Computed values

Formula & System & Method & Remark & Total spin magnetization in charge state -1 [μB] & Length of the shortest bond formed by the Si atom, with C, charge state -1 [Å] & Intrinsic atomic orbital (IAO) partial charge of Si in charge state -1 [e] \\
\hline
a Si dangling bond (backed by three C) near the interface of SiO2 on 4H-SiC(11-20) & 0.8 Å into the 4H-SiC from interface 1 & HSE06 & one site in one model & 0.00 & 1.914 & 0.36 \\